First-principles data

SeO2 in P42/mbc by r2SCAN+rVV10 → bulk modulus B0 32 GPa
NdCdIn2 in #123 by DFT-r2SCAN → mass density 7.99 g/cc, formation energy with respect to competing phases -16 meV per atom, density of states at the Fermi level 0.32 per eV per atom